Simulation summary

| Formula | Case | Theory | Remark | Initial-state O 1s binding-energy shift (relative to its element's mean in the defect-free film) [eV] | Initial-state O 1s binding-energy shift (relative to the same atom without the defect) [eV] |
|---|---|---|---|---|---|
| amorphous In-Ga-Zn-O (In:Ga:Zn = 3:1:1) | O atom (bonded to 3 In and 1 Zn; 3.58 Å from the defect) at an O vacancy (charge 0; the missing O was bonded to 2 In and 2 Zn; nearest metals Zn at 1.6 Å, Zn at 1.8 Å, In at 1.8 Å, In at 2.5 Å and Zn at 3.7 Å) | DFT (r2SCAN) | not checked against measurements; a learned potential made the glass; with the core hole its sign may differ | -0.07 | -0.03 |
| amorphous Ga-Zn oxide (Ga:Zn = 1:5) | O atom (bonded to 1 Ga and 3 Zn; 3.21 Å from the defect) at an O vacancy with one H 2.6 Å away (charge -1; as H on metal; the missing O was bonded to 1 Ga and 2 Zn; the metals nearest to the vacant site are Zn at 1.4 Å, Zn at 1.5 Å, Zn at 1.8 Å, Ga at 2.5 Å and Zn at 2.9 Å) | DFT (r2SCAN) | not checked against measurements; a learned potential made the glass; it may ionize in a larger cell; metals trap two of the electrons, and in HSE06 such forms are almost never as stable as charge +1; without the cell's charged background, about 0.2 eV higher per unit of positive charge; with the core hole its sign may differ | -0.49 | -0.04 |
| amorphous gallium-zinc oxide (1:1 Ga:Zn) | O atom (bonded to 2 Ga and 1 Zn; 2.85 Å from the defect) at an O vacancy holding two H (charge 0; as two H on metals; the missing O was bonded to 2 Ga and 1 Zn; nearest metals Ga at 1.8 Å, Zn at 2.0 Å, Zn at 3.0 Å, Zn at 3.1 Å and Ga at 3.2 Å) | DFT (r2SCAN) | not checked against measurements; a learned potential made the glass; includes a lasting rearrangement of the glass; with the core hole its sign may differ | 0.06 | -0.10 |
| amorphous In-Ga-Zn oxide (In:Ga:Zn = 1:1:4) | O atom (bonded to 1 Ga and 2 Zn; 2.89 Å from the defect) (the lower in shift of 2 such) at interstitial H (charge -1; as H on metal; nearest metals Zn at 1.6 Å, Ga at 2.2 Å, Ga at 2.6 Å, Ga at 3.0 Å and Zn at 3.1 Å) | DFT (r2SCAN) | not checked against measurements; a learned potential made the glass; usually not the lowest form at this charge; includes a lasting rearrangement of the glass; without the cell's charged background, about 0.2 eV higher per unit of positive charge; with the core hole its sign may differ | -0.69 | -0.20 |
| amorphous InGaZnO4 of low density (5.24 g/cm³) | O atom (of a hydroxyl; neighbours Ga at 1.88 Å (which has 4 O), In at 2.18 Å (6 O); H at 0.969 Å; 0.97 Å from the defect) at interstitial H (charge +1; as a hydroxyl; nearest metals Ga at 2.4 Å, In at 2.6 Å, Zn at 2.7 Å, Ga at 2.9 Å and Zn at 3.4 Å) | DFT (r2SCAN) | not checked against measurements; a learned potential made the glass; without the cell's charged background, about 0.2 eV higher per unit of positive charge; with the core hole its sign may differ | 1.19 | 1.89 |
| amorphous In-Ga-Zn-O (In:Ga:Zn = 1:1:2) | O atom (bonded to 1 In, 1 Ga and 2 Zn; 3.01 Å from the defect) at interstitial H (charge -1; as a hydroxyl; nearest metals Zn at 2.4 Å, Zn at 2.5 Å, Zn at 2.6 Å, Zn at 2.7 Å and In at 2.8 Å) | DFT (r2SCAN) | not checked against measurements; a learned potential made the glass; it may ionize in a larger cell; metals trap two of the electrons, and in HSE06 such forms are almost never as stable as charge +1; without the cell's charged background, about 0.2 eV higher per unit of positive charge; with the core hole its sign may differ | 0.33 | -0.11 |
| amorphous In-Ga-Zn-O (In:Ga:Zn = 10:1:1) | O atom (bonded to 4 In; 3.54 Å from the defect) at interstitial H (charge +1; as a hydroxyl; nearest metals Zn at 2.5 Å, In at 2.7 Å, In at 2.8 Å, In at 2.8 Å and In at 3.4 Å) | DFT (r2SCAN) | not checked against measurements; a learned potential made the glass; without the cell's charged background, about 0.2 eV higher per unit of positive charge; with the core hole its sign may differ | -0.33 | -0.09 |
| amorphous In2O3 | O atom (bonded to 4 In; 2.93 Å from the defect) at interstitial H (charge -1; as a hydroxyl; nearest metals In at 2.3 Å, In at 2.6 Å, In at 2.7 Å, In at 2.9 Å and In at 3.0 Å) | DFT (r2SCAN) | not checked against measurements; a learned potential made the glass; metals trap two of the electrons, and in HSE06 such forms are almost never as stable as charge +1; includes a lasting rearrangement of the glass; without the cell's charged background, about 0.2 eV higher per unit of positive charge; with the core hole its sign may differ | 0.43 | -0.02 |
| amorphous In-Zn oxide (In:Zn = 5:1) | O atom (bonded to 3 In and 1 Zn; 3.34 Å from the defect) at interstitial H (charge -1; as a hydroxyl; nearest metals Zn at 2.5 Å, In at 2.6 Å, In at 2.6 Å, In at 2.7 Å and In at 3.1 Å) | DFT (r2SCAN) | not checked against measurements; a learned potential made the glass; it may ionize in a larger cell; metals trap two of the electrons, and in HSE06 such forms are almost never as stable as charge +1; includes a lasting rearrangement of the glass; without the cell's charged background, about 0.2 eV higher per unit of positive charge; with the core hole its sign may differ | 0.38 | 0.17 |
| amorphous In-Ga-Zn-O (In:Ga:Zn = 4:1:1) | O atom (bonded to 3 In and 1 Zn; 2.67 Å from the defect) at an O vacancy (charge +2; the missing O was bonded to 4 In; nearest metals In at 2.2 Å, In at 2.5 Å, In at 2.5 Å, In at 2.6 Å and In at 3.1 Å) | DFT (r2SCAN) | not checked against measurements; a learned potential made the glass; without the cell's charged background, about 0.2 eV higher per unit of positive charge; with the core hole its sign may differ | 0.28 | 0.38 |
| amorphous In-Ga-Zn oxide (In:Ga:Zn = 1:3:2) | O atom (bonded to 2 In and 1 Ga; 2.63 Å from the defect) at an O vacancy (charge +2; the missing O was bonded to 2 Ga; nearest metals Ga at 1.6 Å, Ga at 2.7 Å, Zn at 2.8 Å, Ga at 3.1 Å and In at 3.5 Å) | DFT (r2SCAN) | not checked against measurements; a learned potential made the glass; includes a lasting rearrangement of the glass; without the cell's charged background, about 0.2 eV higher per unit of positive charge; with the core hole its sign may differ | -0.06 | 0.30 |
| amorphous In-Ga-Zn oxide (In:Ga:Zn = 1:2:1) | O atom (of a hydroxyl; neighbours Ga at 1.88 Å (which has 4 O), Ga at 2.04 Å (3 O); H at 0.972 Å; 0.97 Å from the defect) at interstitial H (charge -1; as a hydroxyl; nearest metals Ga at 2.4 Å, Ga at 2.5 Å, In at 3.1 Å, Ga at 3.3 Å and Ga at 3.3 Å) | DFT (r2SCAN) | not checked against measurements; a learned potential made the glass; metals trap two of the electrons, and in HSE06 such forms are almost never as stable as charge +1; includes a lasting rearrangement of the glass; without the cell's charged background, about 0.2 eV higher per unit of positive charge; with the core hole its sign may differ | 1.18 | 1.09 |
| amorphous indium-zinc oxide (1:5 In:Zn) | O atom (neighbours Zn at 1.90 Å (which has 4 O), Zn at 1.93 Å (4 O), Zn at 1.97 Å (3 O), In at 2.22 Å (6 O); 3.11 Å from the defect) at interstitial H (charge -1; as H on metal; nearest metals Zn at 1.6 Å, In at 1.9 Å, Zn at 2.2 Å, Zn at 3.1 Å and In at 3.2 Å) | DFT (r2SCAN) | not checked against measurements; a learned potential made the glass; usually not the lowest form at this charge; includes a lasting rearrangement of the glass; without the cell's charged background, about 0.2 eV higher per unit of positive charge; with the core hole its sign may differ | 0.10 | 0.48 |
| amorphous gallium-zinc oxide (1:2 Ga:Zn) | O atom (bonded to 2 Ga and 1 Zn; 3.58 Å from the defect) at interstitial H (charge -1; as a hydroxyl; nearest metals Zn at 2.4 Å, Zn at 2.5 Å, Zn at 2.6 Å, Zn at 2.6 Å and Ga at 3.2 Å) | DFT (r2SCAN) | not checked against measurements; a learned potential made the glass; metals trap two of the electrons, and in HSE06 such forms are almost never as stable as charge +1; includes a lasting rearrangement of the glass; without the cell's charged background, about 0.2 eV higher per unit of positive charge; with the core hole its sign may differ | 0.07 | 0.09 |
| amorphous In-Ga-Zn-O (In:Ga:Zn = 3:2:1) | O atom (bonded to 1 In and 2 Ga; 2.78 Å from the defect) at an O vacancy holding two H (charge +2; as one H on metal and a hydroxyl; the missing O was bonded to 2 In and 1 Ga; nearest metals In at 2.0 Å, In at 2.1 Å, Ga at 2.8 Å, Ga at 3.0 Å and Ga at 3.4 Å) | DFT (r2SCAN) | not checked against measurements; a learned potential made the glass; without the cell's charged background, about 0.2 eV higher per unit of positive charge; with the core hole its sign may differ | 0.42 | -0.11 |
| amorphous indium-zinc oxide (1:1 In:Zn) | O atom (bonded to 3 In and 1 Zn; 3.37 Å from the defect) at an O vacancy holding one H (charge +1; as H on metal; the missing O was bonded to 2 In and 2 Zn; nearest metals Zn at 1.9 Å, In at 2.1 Å, Zn at 2.6 Å, In at 3.0 Å and In at 3.6 Å) | DFT (r2SCAN) | not checked against measurements; a learned potential made the glass; without the cell's charged background, about 0.2 eV higher per unit of positive charge; with the core hole its sign may differ | 0.13 | -0.02 |
| amorphous Ga2O3 | O atom (bonded to 3 Ga; 2.60 Å from the defect) at interstitial H (charge -1; as H on metal; nearest metals Ga at 1.7 Å, Ga at 1.9 Å, Ga at 2.8 Å, Ga at 3.2 Å and Ga at 3.3 Å) | DFT (r2SCAN) | not checked against measurements; a learned potential made the glass; usually not the lowest form at this charge; without the cell's charged background, about 0.2 eV higher per unit of positive charge; with the core hole its sign may differ | -0.33 | -0.14 |
| amorphous indium-zinc oxide (2:1 In:Zn) | O atom (bonded to 2 In and 2 Zn; 3.01 Å from the defect) at an O vacancy holding one H (charge -1; as H on metal; the missing O was bonded to 2 In and 2 Zn; nearest metals Zn at 1.8 Å, In at 1.8 Å, Zn at 2.3 Å, In at 2.3 Å and Zn at 3.3 Å) | DFT (r2SCAN) | not checked against measurements; a learned potential made the glass; the structure isn't a minimum in HSE06; it may ionize in a larger cell; metals trap two of the electrons, and in HSE06 such forms are almost never as stable as charge +1; without the cell's charged background, about 0.2 eV higher per unit of positive charge; with the core hole its sign may differ | 0.12 | 0.15 |
| amorphous indium-gallium oxide (2:1 In:Ga) | O atom (bonded to 3 Ga; 3.92 Å from the defect) at interstitial H (charge -1; as H on metal; nearest metals In at 1.7 Å, In at 2.7 Å, In at 2.9 Å, In at 3.3 Å and In at 3.4 Å) | DFT (r2SCAN) | not checked against measurements; a learned potential made the glass; usually not the lowest form at this charge; includes a lasting rearrangement of the glass; without the cell's charged background, about 0.2 eV higher per unit of positive charge; with the core hole its sign may differ | 0.16 | -0.30 |
| amorphous In-Ga oxide (In:Ga = 1:1) | O atom (bonded to 3 Ga; 2.38 Å from the defect) at an O vacancy with one H 3.2 Å away (charge -1; as H on metal; the missing O was bonded to 1 In and 2 Ga; the metals nearest to the vacant site are In at 1.7 Å, Ga at 1.7 Å, Ga at 2.2 Å, Ga at 2.6 Å and Ga at 3.5 Å) | DFT (r2SCAN) | not checked against measurements; a learned potential made the glass; metals trap two of the electrons, and in HSE06 such forms are almost never as stable as charge +1; includes a lasting rearrangement of the glass; without the cell's charged background, about 0.2 eV higher per unit of positive charge; with the core hole its sign may differ | 0.07 | 0.32 |
| amorphous indium-gallium oxide (1:2 In:Ga) | O atom (bonded to 1 In and 2 Ga; 3.17 Å from the defect) at an O vacancy (charge +2; the missing O was bonded to 2 Ga; nearest metals Ga at 2.2 Å, Ga at 2.7 Å, Ga at 2.9 Å, In at 3.4 Å and In at 3.5 Å) | DFT (r2SCAN) | not checked against measurements; a learned potential made the glass; without the cell's charged background, about 0.2 eV higher per unit of positive charge; with the core hole its sign may differ | 0.68 | 0.67 |
| amorphous indium-zinc oxide (1:3 In:Zn) | O atom (bonded to 4 Zn; 2.96 Å from the defect) at an O vacancy with one H 3.4 Å away (charge -1; as H on metal; the missing O was bonded to 4 Zn; the metals nearest to the vacant site are In at 1.8 Å, Zn at 1.9 Å, Zn at 1.9 Å, Zn at 2.7 Å and Zn at 3.1 Å) | DFT (r2SCAN) | not checked against measurements; a learned potential made the glass; it may ionize in a larger cell; metals trap two of the electrons, and in HSE06 such forms are almost never as stable as charge +1; without the cell's charged background, about 0.2 eV higher per unit of positive charge; with the core hole its sign may differ | -0.07 | 0.29 |
| amorphous In-Ga-Zn oxide (In:Ga:Zn = 1:3:6) | O atom (bonded to 4 Zn; 3.96 Å from the defect) at interstitial H (charge -1; as H on metal; nearest metals Zn at 1.7 Å, Ga at 1.9 Å, Zn at 2.1 Å, Ga at 2.4 Å and Zn at 2.9 Å) | DFT (r2SCAN) | not checked against measurements; a learned potential made the glass; usually not the lowest form at this charge; without the cell's charged background, about 0.2 eV higher per unit of positive charge; with the core hole its sign may differ | -0.07 | -0.09 |
| amorphous gallium-zinc oxide (2:1 Ga:Zn) | O atom (bonded to 1 Ga and 2 Zn; 3.18 Å from the defect) at an O vacancy holding one H (charge +1; as H on metal; the missing O was bonded to 2 Ga and 1 Zn; nearest metals Ga at 1.8 Å, Zn at 2.1 Å, Ga at 2.7 Å, Ga at 3.6 Å and Ga at 3.6 Å) | DFT (r2SCAN) | not checked against measurements; a learned potential made the glass; without the cell's charged background, about 0.2 eV higher per unit of positive charge; with the core hole its sign may differ | -0.46 | 0.32 |